When SrAgScF6 (P-31c) is calculated with DFT (r2SCAN) (remark: has imaginary modes; without LO-TO splitting), the top optical phonon is 530 cm⁻¹. We ran r²SCAN+rVV10 on C16H18Cs2N4O12V2 (P-1) (remark: without LO-TO splitting) and found that its top optical phonon is 3554 cm⁻¹. We ran DFT (r2SCAN) on Ba₃HfF₁₀ (Cmcm) (remark: without LO-TO splitting) and found that its top optical phonon is 544 cm⁻¹. When Ce₂(CN₂)N₂ (P3̄m1) is calculated with DFT (r2SCAN) (remark: without LO-TO splitting), the top optical phonon is 2054 cm⁻¹. We ran r²SCAN+rVV10 on KHC₄O₄F₂ (Pbcm) (remark: has imaginary modes; without LO-TO splitting) and found that its top optical phonon is 1758 cm⁻¹. When Sr₂GeF₈ (C2/m) is calculated with DFT (r2SCAN) (remark: without LO-TO splitting), the top optical phonon is 671 cm⁻¹. We ran DFT (r2SCAN) on Y₂Al₃Si₂ (C2/m) (remark: without LO-TO splitting) and found that its top optical phonon is 399 cm⁻¹. We ran DFT (r2SCAN) on cubic perovskite RbHgF₃ (remark: without LO-TO splitting) and found that its top optical phonon is 387 cm⁻¹. When MgMn₂GaO₆ (P1) is calculated with r²SCAN+U (remark: without LO-TO splitting), the top optical phonon is 645 cm⁻¹. When Cs₃MnF₇ (P4/mbm) is calculated with r²SCAN+U (remark: without LO-TO splitting), the top optical phonon is 639 cm⁻¹. We ran DFT (r2SCAN) on AgCuS (copper silver sulfide) (Cmcm) (remark: without LO-TO splitting) and found that its top optical phonon is 303 cm⁻¹. We ran DFT (r2SCAN) on K₂NaRhF₆ (Fm3̄m) (remark: has imaginary modes; without LO-TO splitting) and found that its top optical phonon is 572 cm⁻¹. When Cu2HgSnTe3Se (Cm) is calculated with r²SCAN+rVV10 (remark: without LO-TO splitting), the top optical phonon is 209 cm⁻¹. When Ba₃B₂N₄ (barium nitridoborate) (P2₁2₁2₁) is calculated with DFT (r2SCAN) (remark: without LO-TO splitting), the top optical phonon is 1742 cm⁻¹. When Ag₃InF₆ (R3̄c) is calculated with DFT (r2SCAN) (remark: without LO-TO splitting), the top optical phonon is 481 cm⁻¹. When CaMg₂P₂ (P3̄m1) is calculated with DFT (r2SCAN) (remark: without LO-TO splitting), the top optical phonon is 329 cm⁻¹. We ran r²SCAN+rVV10 on Ba2MgSbAs (Cmc21) (remark: without LO-TO splitting) and found that its top optical phonon is 254 cm⁻¹. We ran r²SCAN+U on BaCr(BO₃)₂ (P1̄) (remark: has imaginary modes; without LO-TO splitting) and found that its top optical phonon is 1245 cm⁻¹. When K₂SrP₂O₆ (C2/m) is calculated with DFT (r2SCAN) (remark: without LO-TO splitting), the top optical phonon is 1077 cm⁻¹. We ran r²SCAN+rVV10 on LaCuSb₂ (P4/nmm) (remark: without LO-TO splitting) and found that its top optical phonon is 174 cm⁻¹. We ran r²SCAN+rVV10 on Mo₃Te₂S₄ (P3m1) (remark: has imaginary modes; without LO-TO splitting) and found that its top optical phonon is 453 cm⁻¹. When CsLa2CuTeS3 (Cmcm) is calculated with r²SCAN+rVV10 (remark: without LO-TO splitting), the top optical phonon is 327 cm⁻¹. When Dy₃NiAlS₇ (P6₃) is calculated with DFT (r2SCAN) (remark: without LO-TO splitting), the top optical phonon is 488 cm⁻¹. When CsUO₂(NO₃)₃ (caesium uranyl nitrate) (R3̄c) is calculated with DFT (r2SCAN) (remark: without LO-TO splitting), the top optical phonon is 1571 cm⁻¹.